Fe9O10 (P-1) / derived from the RPA on the spins' coupling (on r²SCAN+U's orbitals) / absolute RPA energy difference between the ferromagnetic state and the lowest-energy competing magnetic order: 39 meV per magnetic atom